Formula, Space group, Functional, Calculated minimum direct band gap [eV]
NaBH4, P42/nmc, LAK, 6.93